Calculated properties

formula & space group & functional & remark & formation energy [eV/atom] \\
\hline
Pd5Cu4 & I4/mmm & HSE & doubtful: it includes the strain energy of another functional's geometry & -0.2 \\